Simulation summary

MgZn<sub>4</sub>S<sub>5</sub> (Imm2, orthorhombic), (1 0 0) facet, 5.7 Å thin film; GGA-PBEsol; specific surface energy: 0.58 J m⁻²
CaPd<sub>2</sub>Ge<sub>2</sub> (I4/mmm, tetragonal), (1 0 0) facet, 8.7 Å thin film; vdW-DF-cx (remark: doubtful: it includes the strain energy of another functional's geometry); specific surface energy: 1.24 J m⁻²
MgHfN<sub>2</sub> (I-42d, tetragonal), (1 1 0) facet, 5.1 Å thin film; PET-OMat-S (machine-learned potential); specific surface energy: 1.76 J m⁻²
Ru<sub>2</sub>CoNi<sub>3</sub>Al<sub>6</sub> (Cmmm, orthorhombic), (0 1 0) facet, 6.2 Å thin film; GGA-PBEsol (remark: doubtful: it includes the strain energy of another functional's geometry); specific surface energy: 2.26 J m⁻²
Ga<sub>3</sub>P<sub>2</sub>As (Imm2, orthorhombic), (0 1 0) facet, 17.5 Å thin film; DFT-LDA; specific surface energy: 1.01 J m⁻²
TiTaC<sub>2</sub> (P4/mmm, tetragonal), (1 1 0) facet, 6.6 Å thin film; optB88-vdW (remark: doubtful: it includes the strain energy of another functional's geometry); specific surface energy: 1.87 J m⁻²
PtGe2 (Pnnm), (100) surface, 14.6 Å film; BLYP (remark: doubtful: it includes the strain energy of another functional's geometry); specific surface energy: 0.89 J m⁻²
GeZrO4 (Cmmm), (010) surface, 10.0 Å film; r2SCAN+rVV10 (remark: doubtful: it includes the strain energy of another functional's geometry); specific surface energy: 1.61 J m⁻²
MoGaSi (P3<sub>2</sub>12, trigonal), (0001) facet, 13.2 Å thin film; PET-OMAD-S (machine-learned potential); specific surface energy: 2.17 J m⁻²
RuIr (R-3m, rhombohedral), (11-20) facet, 8.0 Å thin film; GGA-PBEsol; specific surface energy: 3.42 J m⁻²
diyttrium carbide electride (R-3m, rhombohedral), (11-20) facet, 10.7 Å thin film; SevenNet-l3i5 (machine-learned potential); specific surface energy: 1.05 J m⁻²
hexagonal close-packed ruthenium, (10-10) facet, 7.0 Å thin film; LDA (VWN) (remark: doubtful: it includes the strain energy of another functional's geometry); specific surface energy: 3.54 J m⁻²